{"formula": "trigonal Pd₃AuSn₂", "sg": "P3̄m1", "case": "uniaxial [11̄00] strain of -2%", "xc": "PW91", "average volume per atom [A^3/atom]": 18.0}
{"formula": "Sn5Ge3", "sg": "P-43m", "xc": "MACE-MPA-0 (machine-learned potential)", "VRH shear modulus G [GPa]": 13.56, "Young's modulus (Voigt–Reuss–Hill average) [GPa]": 36.69, "C11 [GPa]": 53.90, "C12 [GPa]": 35.27, "C44 [GPa]": 17.45, "Poisson's ratio (Hill)": 0.353}
{"formula": "monoclinic Mn₆PtNi₅", "sg": "P2/m", "xc": "PET-OMat-S (machine-learned potential)", "average volume per atom [A^3/atom]": 12.8}
{"formula": "InAlSb2", "sg": "P-6m2", "xc": "PET-OMat-S (machine-learned potential)", "formation energy [eV per atom]": 0.09}
{"formula": "trigonal YLuO₃", "sg": "P3m1", "case": "ε_biax = -2% in the (0001) plane", "xc": "SCAN", "average electron effective mass [m_0]": 0.55}
{"formula": "monoclinic ordered Ga₀.₅Al₀.₅As", "sg": "Cm", "case": "uniaxial [100] strain of -1.5%", "xc": "GFN1-xTB (tight binding)", "average volume per atom [A^3/atom]": 22.6}
{"formula": "orthorhombic BaTiO₃", "case": "ε_biax = +2% in the (010) plane", "xc": "GW (G₀W₀@PBE)", "theoretical energy gap [eV]": 3.79, "expt.": "unstrained BaTiO3 (perovskite, P4mm): band gap = 3.22 eV"}
{"formula": "InVTe4", "sg": "P-6m2", "xc": "WC", "net magnetic moment μ [Bohr magnetons per atom]": 0.23}
{"formula": "hexagonal NiAl", "sg": "P6̄m2", "xc": "DFT (PBEsol)", "softest optical mode frequency at q = 0 (negative if unstable) [cm-1]": 224.1}
{"formula": "tetragonal RbLaZr₂O₆", "sg": "P4/mmm", "xc": "SevenNet-l3i5 (machine-learned potential)", "C44 [GPa]": 63.48, "Poisson's ratio (Hill)": 0.279, "longitudinal wave velocity of the polycrystalline aggregate [km/s]": 6.766, "polycrystalline transverse sound velocity [km/s]": 3.747, "elastic-constant Debye temperature T_D [K]": 506.9}
{"formula": "4H-SiC", "case": "+2% uniaxial deformation along [112̄0], cell otherwise fixed", "xc": "DFT (PBEsol)", "softest optical mode frequency at q = 0 (negative if unstable) [cm-1]": 186.7}
{"formula": "monoclinic LaTiFe₄Si₄", "sg": "C2/m", "case": "uniaxial [010] strain of +3%", "xc": "DFT (PBE)", "a [angstrom]": 10.10, "lattice parameter b [angstrom]": 4.049, "c-axis lattice parameter [angstrom]": 7.771, "mass density [g/cm3]": 5.879, "mean NN distance [angstrom]": 2.373, "minimum first-shell distance around Si [angstrom]": 2.195}
{"formula": "tetragonal SnCuO₂", "sg": "P4mm", "xc": "PBE+D3(BJ)", "remark": "doubtful: it relaxed to a cell whose proportions differ from the given one's by over 8%", "formation energy [eV per atom]": -0.82}
{"formula": "Zr2As3PS12", "sg": "Pm", "xc": "r2SCAN+D3(BJ)", "remark": "without LO-TO splitting", "highest Γ-point phonon frequency [cm-1]": 631}
{"formula": "tetragonal Sr₃Ti₂RuO₉", "sg": "P4/mmm", "xc": "DFT (r2SCAN)", "a [angstrom]": 3.913, "c-axis lattice parameter [angstrom]": 11.76, "mass density [g/cm3]": 5.568, "mean NN distance [angstrom]": 2.110}
{"formula": "WAsBr", "case": "sheet", "xc": "PW91", "theoretical energy gap [eV]": 0.00}
{"formula": "InBNP", "sg": "P-6m2", "case": "on the lattice of GaBNP", "xc": "rev-vdW-DF2", "mean NN distance [angstrom]": 2.075, "⟨d_NN⟩ (In site, 3-fold coordination) [angstrom]": 2.075}
{"formula": "monoclinic TiVSn₂S₈", "sg": "C2/m", "xc": "MACE-MPA-0 (machine-learned potential)", "average volume per atom [A^3/atom]": 21.9}
{"formula": "tetragonal BaPd₂PAs", "sg": "P4/mmm", "case": "ε_biax = +2% in the (001) plane", "xc": "DFT (LDA)", "remark": "doubtful", "D(E) averaged from about 0.2 eV below to about 0.2 eV above E_F [states/eV per atom]": 0.366}
{"formula": "monoclinic B₃AlP₂As₂", "sg": "Cm", "xc": "DFT (PBEsol)", "⟨d_NN⟩ (B site, 4-fold coordination) [angstrom]": 2.059}
{"formula": "SiO2", "sg": "P6222", "case": "+1% uniaxial strain along [0001], other dimensions held", "xc": "PBE+D3", "remark": "doubtful", "directional harmonic mean hole mass ⟨1/m_h*⟩⁻¹ [m_0]": 2.590}
{"formula": "orthorhombic ordered Ga₀.₇₅Al₀.₂₅P", "sg": "Pmm2", "case": "uniaxial [001] strain of -1%", "xc": "DFT (PBE)", "average volume per atom [A^3/atom]": 20.8}
{"formula": "Mg2Cd4ZnSe7", "sg": "R3m", "xc": "PET-OMAD-S (machine-learned potential)", "average volume per atom [A^3/atom]": 26.7}
{"formula": "tetragonal Mn₆In₂CN", "sg": "P4/mmm", "xc": "PET-OMat-S (machine-learned potential)", "average volume per atom [A^3/atom]": 12.2}
{"formula": "monoclinic TlMnO₂F₂", "sg": "C2/c", "xc": "DFT (r2SCAN)", "net magnetic moment μ [Bohr magnetons per atom]": 0.67}
{"formula": "monoclinic ordered Hf₀.₅Ti₀.₅O₂", "sg": "P2/c", "xc": "DFT (r2SCAN)", "average volume per atom [A^3/atom]": 10.4}
{"formula": "hexagonal MoReTe₄", "sg": "P6̄m2", "xc": "DFT (r2SCAN)", "D(E) averaged from about 0.2 eV below to about 0.2 eV above E_F [states/eV per atom]": 0.313, "spin polarisation in the vicinity of the Fermi level [%]": 79.09, "maximum spin magnetic moment on a single atom [μ_B]": 0.902}
{"formula": "FeMo2", "sg": "P-3m1", "case": "P-3m1 order with 67% unlike pairs", "xc": "MS2", "D(E) averaged from about 0.4 eV below to about 0.4 eV above E_F [states/eV per atom]": 0.758, "spin polarisation in the vicinity of the Fermi level [%]": 20.77, "maximum spin magnetic moment on a single atom [μ_B]": 1.837}
{"formula": "orthorhombic Na₃TaNb₂O₉", "sg": "Amm2", "xc": "MACE-MPA-0 (machine-learned potential)", "formation energy [eV per atom]": -2.64}
{"formula": "monoclinic YLuSi₂O₇", "sg": "C2", "case": "uniaxial [010] strain of +0.75%", "xc": "DFT (PBE)", "theoretical lowest direct bandgap [eV]": 4.750}
{"formula": "monoclinic Ni₃Cu₃InBi", "sg": "Pm", "case": "ε_biax = +1% in the (001) plane", "xc": "SevenNet-l3i5 (machine-learned potential)", "remark": "doubtful: it relaxed to a cell whose proportions differ from the given one's by over 8%", "E_strain [meV/atom]": 1.217, "mean in-plane stress σ_∥ (positive = tensile) [GPa]": 1.304}
{"formula": "cubic CuAl₃", "sg": "Pm3̄m", "xc": "DFT (PBE)", "remark": "doubtful", "Fermi-surface average of v_F [10⁵ m/s]": 12.78}